Simulation summary

Task: estimate the r2SCAN result for an O atom (bonded to 2 Ga and 1 Zn at 1.83 to 2.01 Å) in underdense amorphous InGaZnO4 of density 5.24 g/cm³ (defect-free, quenched sample 7) (remark: such values missed their lab check; a learned potential made the glass).
Answer: oxygen-17 quadrupolar coupling C_Q 5.05 MHz and asymmetry ηQ of the quadrupole coupling tensor 0.28